First-principles data

α-quartz SiO2(10-10) with 7.6 vicinal silanols per nm², etch step (*O)2SiF2 + HF(g) + H2O(g) → (*O)SiF3 + *OH + H2O(g) (HF breaking the Si-O back bond, with H2O as the proton's relay; once the site has reacted with 1 HF), 1.31 nm² cell by r2SCAN+rVV10 → position of the slab's highest filled level prior to reaction, with the vacuum level set to zero -8.29 eV, LUMO level of the slab before the etch step (E_vac = 0) -2.08 eV, highest occupied orbital energy ε_HOMO of the slab relative to E_vac (post-step, any volatile product removed) -8.42 eV, position of the slab's lowest empty electronic level after the step and loss of any gaseous product (vacuum level set to zero) -2.40 eV